DFT results

r²SCAN+rVV10, for its lowest face gives Rb3Zr2I7 (C2/c) an E_surf of 0.10 J m-2.

r²SCAN+rVV10 predicts that HgBe2Se3 (Cc, No. 9) has an average volume per atom of 20 A^3/atom.

r²SCAN gives Hf6Ga2Pb3C3 (P-3m1) an average volume per atom of 19 A^3/atom.

r²SCAN predicts that the Ba3Sr9Bi4Br12(0 0 1) surface (Pmmm, No. 47) has an E_surf of 0.2 J m-2.

r²SCAN gives the Sc5Zr2Ta3Os10(11-23) surface (R3m, No. 160) an E_surf of 2.9 J m-2.

r²SCAN+rVV10 gives La9C48O8 (R-3m, No. 166) a bulk modulus B0 of 109 GPa.

r²SCAN+U gives La8Mo7O24 (P-1, No. 2) a shear modulus of 58 GPa and a Young's modulus (Y) of 155 GPa.

r²SCAN predicts that the HfGeSi(0 2 1) surface (Cmcm, No. 63) has an E_surf of 1.3 J m-2.

r²SCAN+rVV10 gives KLa7Pt2Rh2Te6 (P-3m1, No. 164) a specific surface energy of the easiest face in its most favourable termination of 0.54 J m-2.

r²SCAN predicts that InGaN2 (P3m1, No. 156) has a shear modulus of 73 GPa and a Young's modulus (Y) of 190 GPa.

r²SCAN predicts that Co3RuPd2 (P21/m, No. 11) has a ρ_calc of 10.54 g/cm3, a formation energy with respect to competing phases of 138 meV/atom, a cohesive energy of the solid of 4.65 eV atom⁻¹ and a total density of states (TDOS) at EF of 0.82 per eV per atom.

r²SCANh gives SrGeP2 (P41212, No. 92) a magnetic moment of 0.0 μB per atom.